## TaCo2 (space group Fd-3m), -3% uniaxial strain along [111]
SevenNet-l3i5 (machine-learned potential) results
elastic strain energy: 9.988 meV per atom
uniaxial normal stress (compression negative): -8.484 GPa

## tetragonal MoCrIr6 (space group P4/mmm, #123), -1.5% uniaxial deformation along [100]
PET-OMat-S (machine-learned potential) results
elastic strain energy: 5.423 meV per atom
uniaxial normal stress (compression negative): -8.201 GPa